First-principles data

HSE06 run on LaAgTe2 (space group P-42_1m) finished: direction-averaged hole mass m_h (harmonic mean) = 0.502 m₀
r²SCAN run on CaSiO2S (space group P4mm) finished: heat of formation = -2.4 eV/atom
r2SCAN+rVV10 run on Sc2SeTe2 (space group R-3m) finished: average volume per atom = 27 A^3/atom
MACE-MPA-0 (machine-learned potential) run on Ag4SiGeS6 (space group Cm) finished: heat of formation = -0.3 eV/atom
MACE-MPA-0 (machine-learned potential) run on ThCr2Si2-type LaCo2P2, 6 GPa finished: lowest ω_opt(Γ) (< 0 if imaginary) = 124.1 cm⁻¹
WC run on BaSrCd2F8 (space group Cm) (remark: doubtful: the cell and its end members may not have kept one structure) finished: excess enthalpy over a mechanical mixture of Cmc21 BaCdF4 and Cmc21 SrCdF4 = 4.857 meV atom⁻¹
PBEsol run on Ba4MgS5 (space group R-3m) finished: elastic modulus C13 = 37.71 GPa, elastic modulus C33 = 79.00 GPa, elastic modulus C44 = 34.87 GPa, ν_H = 0.307, longitudinal sound speed in the polycrystalline material = 4.310 km s⁻¹, speed of sound (shear waves, polycrystal) = 2.275 km s⁻¹
PBEsol run on AgTl2AsTe2 (space group I-4m2) finished: elastic modulus C33 = 52.93 GPa, elastic modulus C44 = 19.42 GPa, ν_H = 0.357, longitudinal sound speed in the polycrystalline material = 2.906 km s⁻¹, speed of sound (shear waves, polycrystal) = 1.372 km s⁻¹, θ_D from the mean sound velocity = 143.5 K
SG4 run on Zr3Mo3N4 (space group R32) finished: average volume per atom = 12 A^3/atom
PBEsol run on In2B3N5 (space group I-4m2) (remark: doubtful: the cell is unstable against strain in DFT) finished: elastic modulus C11 = 473.4 GPa, elastic modulus C12 = 75.56 GPa, elastic modulus C13 = 157.4 GPa, elastic modulus C33 = 497.1 GPa, elastic modulus C44 = -47.04 GPa
r²SCAN run on LaInTe2 (space group R3m), +2% uniaxial strain along [11-20] finished: unit cell dimension c = 24.55 Å, density ρ = 5.491 g cm⁻³, mean distance to the closest neighbouring atom = 3.272 Å, shortest bond length from Te to its first coordination sphere = 3.214 Å, distance from Te to its farthest first-shell neighbor = 3.629 Å, mean strain normal to the load axis = -0.630 %
r²SCAN run on PbHg3TeSe3 (space group Cm) finished: ⟨d_NN⟩ (Pb site, 4-fold coordination) = 3.031 Å
r²SCAN run on Al2Ga3N4P (space group Imm2) finished: average volume per atom = 13 A^3/atom
HSE06 run on IrRhCdGa (space group F-43m) finished: heat of formation = -0.4 eV/atom
PBEsol run on K2LiScI5Br (space group Cm) finished: heat of formation = -1.6 eV/atom
PET-MAD-S 1.6 (machine-learned potential) run on ordered Mg0.5Zn0.5O (space group P4/mmm), uniaxial strain ε = -1.5% along [110] finished: average volume per atom = 9 A^3/atom